First-principles data

crystal	symmetry	system	theory	result	expt.
manganese boride (Mn2B5)	P6_3/mmc	-	GGA-PBEsol	density 5.29 g cm⁻³; energy above the lowest-energy combination of other phases 24 meV per atom; DOS at EF 0.21 per eV per atom	-
La2FeCrO6	P21/c	-	r²SCAN+U	enthalpy of formation -3.02 eV atom⁻¹	-
RhSiSb	P2_1/c	-	r²SCAN+rVV10	enthalpy of formation -0.40 eV atom⁻¹	-
4H-BaMnO3(10-10) slab	-	same orientation, cut at a different position	r²SCAN+U	specific surface energy 1.13 J/m2	-
CuIn2Si2N5	Pbcm	-	r²SCAN	enthalpy of formation -0.55 eV atom⁻¹	-
AgZn2InSe4	R3m	-	r²SCAN+rVV10	enthalpy of formation -0.63 eV atom⁻¹	-
Zr(HPO4)F2	P2	-	r²SCAN	bulk modulus K 37 GPa	-
Cu2Sb	R3m	no spin	r²SCAN+rVV10	computed band gap 0.00 eV	Cu2Sb (P4/nmm): band gap 0 eV (a metal, no gap)